DFT results

## indium gallium aluminum arsenide (In$_2$Ga$_3$AlAs$_6$) (C222, no. 21), +1.5% biaxial strain parallel to (001)
PET-MAD-S 1.6 (machine-learned potential) results
strain energy per atom: 3.057 meV per atom
direction-averaged in-plane stress σ$_{ip}$ (positive for tension): 1.312 GPa

## Ba-Zn-Bi compound Ba$_2$ZnBi$_2$ (Ibam, no. 72), +1.2% uniaxial strain parallel to [010]
DFT (r2SCAN) results
strain energy per atom: 0.880 meV per atom
uniaxial stress (tension positive): 0.687 GPa

## Br$_3$Ca$_2$Cl$_4$Cs$_4$I (Amm2, no. 38), uniaxial [010] strain of +1%, laterally clamped
DFT (r2SCAN) results
strain energy per atom: 0.287 meV per atom
uniaxial stress (tension positive): 0.351 GPa

## Tl$_2$Te (dithallium telluride) (P$\bar{3}$m1, no. 164), +4.5% biaxial strain parallel to (0001)
DFT-PBEsol results
remark: doubtful: two programs disagree under PBEsol
strain energy per atom: 13.49 meV per atom

## Cd$_2$Hg$_2$STe$_3$ (P1, no. 1), -2% uniaxial strain parallel to [001]
DFT (r2SCAN) results
strain energy per atom: 0.990 meV per atom
uniaxial stress (tension positive): -0.443 GPa

## Ir-Mn-Ag compound IrMn$_3$Ag$_2$ (Pm, no. 6), -3% biaxial strain parallel to (001)
CHGNet 0.3.0 (machine-learned potential) results
remark: doubtful
strain energy per atom: 8.583 meV per atom
direction-averaged in-plane stress σ$_{ip}$ (positive for tension): -2.411 GPa

## Sb$_4$Se$_3$ (R$\bar{3}$m, no. 166), +1.5% biaxial strain parallel to (0001)
r2SCAN+D3(BJ) results
strain energy per atom: 3.081 meV per atom
direction-averaged in-plane stress σ$_{ip}$ (positive for tension): 1.155 GPa

## Ag$_2$GeS$_2$Te (Imm2, no. 44), shear strain of +3% between the [001] and [100] directions
PET-MAD-S 1.6 (machine-learned potential) results
strain energy per atom: 1.300 meV per atom
τ$_{shear}$: 0.506 GPa